DFT results

gas-phase dissociative electron attachment e⁻ + Si(NMe2)2(OiPr) → Si(NMe2)2 + OiPr⁻ | B2GP-PLYP-D3(BJ)//ωB97X-D3(BJ) (remark: not checked against measurements) | thermodynamic threshold (T = 0 K): 1.27 eV